{"formula": "4H-SiC", "case": "vacancy–H complex (V_Si–H_i), lowest-energy configuration for each charge state", "xc": "HSE06", "remark": "not checked against measurements", "lowest principal value of the elastic dipole (positive if it expands the crystal) (charge 0) [eV]": 3.9, "middle principal value of the elastic dipole (positive if it expands the crystal) (charge 0) [eV]": 6.3, "highest principal value of the elastic dipole (positive if it expands the crystal) (charge 0) [eV]": 7.2}